{"formula": "orthorhombic La2NiCuGe4(001)", "sg": "Amm2", "case": "a half-occupied layer of Ge termination above Ge and La", "xc": "DFT-r2SCAN", "work function φ [eV]": 5.07}
{"formula": "hexagonal MnCu4In(0001)", "sg": "P63mc", "case": "3 Cu termination above In", "xc": "DFT-r2SCAN", "work function φ [eV]": 4.44}
{"formula": "tetragonal YZr2N3(101)", "sg": "I4/mmm", "case": "Y termination above N", "xc": "DFT-r2SCAN", "work function φ [eV]": 3.22}
{"formula": "TmNiC2", "sg": "Amm2", "case": "(111) surface, ending in C over C and Tm", "xc": "DFT-r2SCAN", "work function φ [eV]": 3.54}
{"formula": "Y2Ni12As7", "sg": "P-6", "case": "(10-10) surface, ending in Ni over As", "xc": "DFT-r2SCAN", "work function φ [eV]": 3.97}
{"formula": "antiperovskite Mn3PdN(110)", "sg": "Pm-3m", "case": "2 Mn termination above MnPdN", "xc": "DFT-r2SCAN", "work function φ [eV]": 3.86}
{"formula": "Pd5InSe", "sg": "P4/mmm", "case": "(100) surface, ending in half a plane of Pd2In over Pd3Se", "xc": "DFT-r2SCAN", "work function φ [eV]": 4.36}
{"formula": "orthorhombic Dy2Ni2Al(101)", "sg": "Immm", "case": "Dy termination above 2 Ni", "xc": "DFT-r2SCAN", "work function φ [eV]": 2.62}